DFT results

Task: estimate the DFT-LDA result for CuAg2Al3S6 (C2) (remark: doubtful: it includes the strain energy of another functional's geometry).
Answer: energy relative to the composition-weighted average of CuAlS<sub>2</sub> and AgAlS<sub>2</sub> in their P-4m2 forms 9.062 meV per atom